First-principles data

According to PET-OMAD-S (machine-learned potential), the indium gallium antimonide InGa6Sb7 (R3m) has a second-order elastic constant C44 of 21.62 GPa, a ν_VRH of 0.277, an empirical Vickers hardness estimate of 3.666 GPa, a longitudinal wave velocity of the polycrystalline aggregate of 3.750 km/s, a transverse sound velocity vt of the polycrystalline aggregate of 2.083 km/s and a Debye temperature (elastic) of 223.9 K.

According to MACE-MPA-0 (machine-learned potential), Cd2Hg2S3Se (P3m1) has a second-order elastic constant C44 of 11.50 GPa, a ν_VRH of 0.366, a longitudinal wave velocity of the polycrystalline aggregate of 3.260 km/s, a transverse sound velocity vt of the polycrystalline aggregate of 1.496 km/s and a Debye temperature (elastic) of 166.0 K.